When barium on the copper site (Ba_Cu) in cuprite Cu2O (atoms exchanged with reservoirs of the pure elements) is calculated with rev-vdW-DF2 with HSE06 band edges (remark: not converged with the cell's size; not checked against measurements), the defect formation energy at mid-gap is -2.43 eV and the equilibrium charge state for a mid-gap Fermi level is 1 e.
When manganese in an interstitial position (Mn_i) in monoclinic Ga2O3 (atoms exchanged with reservoirs of the pure elements) is calculated with DFT-HSE06 (remark: a lower state may be missing; a hybrid suits this metal reservoir poorly; not checked against measurements), the defect formation energy at mid-gap is -0.69 eV, the equilibrium charge state for a mid-gap Fermi level is 2 e, the ΔEf(q = +4) with the Fermi energy at the VBM is -7.85 eV, the ΔEf(q = +2) with the Fermi energy at the VBM is -4.91 eV and the ΔEf(q = +1) with the Fermi energy at the VBM is -0.86 eV.
We ran DFT-HSE06 on silicon on the barium site (Si_Ba) in tetragonal BaTiO3 (space group P4mm, no. 99) (atoms exchanged with reservoirs of the pure elements) (remark: the perfect host is probably unstable at 0 K; not checked against measurements) and found that its defect formation energy at mid-gap is 1.63 eV, its equilibrium charge state for a mid-gap Fermi level is 2 e, its ΔEf(q = +2) with the Fermi energy at the VBM is -1.74 eV, its ΔEf(q = +1) with the Fermi energy at the VBM is 1.29 eV and its ΔEf(q = 0) with the Fermi energy at the VBM is 4.60 eV.
When oxygen on the selenium site (O_Se) in GeAsSe (space group Pnna, no. 52) (atoms exchanged with reservoirs of the pure elements) is calculated with rev-vdW-DF2 with HSE06 band edges (remark: not checked against measurements), the defect formation energy at mid-gap is -1.61 eV and the equilibrium charge state for a mid-gap Fermi level is 0.00 e.
When Sn on C's site in 3C-SiC (space group F-43m) (with the pure elements as reservoirs) is calculated with rev-vdW-DF2 with HSE06 band edges (remark: not converged with the cell's size; not checked against measurements), the defect formation energy at mid-gap is 8.03 eV and the equilibrium charge state for a mid-gap Fermi level is 0.00 e.
We ran DFT-HSE06 on titanium on the germanium site (Ti_Ge) in alpha-GeTe (space group R3m, no. 160) (atoms exchanged with reservoirs of the pure elements) (remark: a hybrid suits this metal reservoir poorly; not checked against measurements) and found that its defect formation energy at mid-gap is -1.33 eV, its equilibrium charge state for a mid-gap Fermi level is 0.00 e, its ΔEf(q = +1) with the Fermi energy at the VBM is -1.53 eV and its ΔEf(q = 0) with the Fermi energy at the VBM is -1.33 eV.
We ran r2SCAN with HSE06 band edges on Fe on Mg's site in MgO (space group Fm-3m) (with the pure elements as reservoirs) (remark: not checked against measurements) and found that its defect formation energy at mid-gap is 3.64 eV and its equilibrium charge state for a mid-gap Fermi level is 0.00 e.
We ran rev-vdW-DF2 with HSE06 band edges on gold in an interstitial position (Au_i) in ferroelectric orthorhombic ZrO2 (atoms exchanged with reservoirs of the pure elements) (remark: a lower state may be missing; not checked against measurements) and found that its defect formation energy at mid-gap is 6.53 eV and its equilibrium charge state for a mid-gap Fermi level is 1 e.
When interstitial Au in alpha-Si3N4 (space group P31c) (with the pure elements as reservoirs) is calculated with r2SCAN with HSE06 band edges (remark: a lower state may be missing; not checked against measurements), the defect formation energy at mid-gap is 4.07 eV and the equilibrium charge state for a mid-gap Fermi level is 1 e.
When palladium in an interstitial position (Pd_i) in zinc blende InP (atoms exchanged with reservoirs of the pure elements) is calculated with r2SCAN+rVV10 with HSE06 band edges (remark: a lower state may be missing; not checked against measurements), the defect formation energy at mid-gap is 0.81 eV and the equilibrium charge state for a mid-gap Fermi level is 0.00 e.
When indium on the beryllium site (In_Be) in wurtzite BeO (atoms exchanged with reservoirs of the pure elements) is calculated with DFT-HSE06 (remark: not checked against measurements), the defect formation energy at mid-gap is 7.32 eV, the equilibrium charge state for a mid-gap Fermi level is 1 e, the ΔEf(q = +1) with the Fermi energy at the VBM is 2.54 eV, the ΔEf(q = 0) with the Fermi energy at the VBM is 8.92 eV, the ΔEf(q = -1) with the Fermi energy at the VBM is 15.59 eV and the ΔEf(q = -3) with the Fermi energy at the VBM is 33.50 eV.
We ran DFT-HSE06 on oxygen in an interstitial position (O_i) in ordered In0.125Al0.875N (space group Cm, no. 8) (ordered alloy, elemental reference states for all atomic chemical potentials) (remark: a lower state may be missing; not checked against measurements) and found that its defect formation energy at mid-gap is 0.81 eV, its equilibrium charge state for a mid-gap Fermi level is 0.00 e, its ΔEf(q = +1) with the Fermi energy at the VBM is -0.48 eV, its ΔEf(q = 0) with the Fermi energy at the VBM is 0.81 eV and its ΔEf(q = -2) with the Fermi energy at the VBM is 6.67 eV.
When arsenic on the lead site (As_Pb) in Pb2ZrTiO6 (space group R3m, no. 160) (Wyckoff site 3a, coordination number 9 with O ligands, mean distance 2.77 Å, each chemical potential equal to the energy per atom of the pure element) is calculated with rev-vdW-DF2 with HSE06 band edges (remark: not checked against measurements), the defect formation energy at mid-gap is 0.62 eV and the equilibrium charge state for a mid-gap Fermi level is 1 e.
We ran DFT-HSE06 on interstitial F in alpha-quartz SiO2 (space group P3221) (with the pure elements as reservoirs) (remark: a lower state may be missing; not checked against measurements) and found that its defect formation energy at mid-gap is -0.85 eV, its equilibrium charge state for a mid-gap Fermi level is -1 e, its ΔEf(q = 0) with the Fermi energy at the VBM is 1.00 eV and its ΔEf(q = -1) with the Fermi energy at the VBM is 3.06 eV.
When tungsten in an interstitial position (W_i) in cubic CeO2 (atoms exchanged with reservoirs of the pure elements) is calculated with r2SCAN with HSE06 band edges (remark: a lower state may be missing; an unsure finite-size correction; not checked against measurements), the defect formation energy at mid-gap is -0.70 eV and the equilibrium charge state for a mid-gap Fermi level is 4 e.
When interstitial Ar in alpha-SnO (space group P4/nmm) (with the pure elements as reservoirs) is calculated with r2SCAN+rVV10 with HSE06 band edges (remark: an unsure finite-size correction; a lower state may be missing; not converged with the cell's size; not checked against measurements), the defect formation energy at mid-gap is 4.48 eV and the equilibrium charge state for a mid-gap Fermi level is 0.00 e.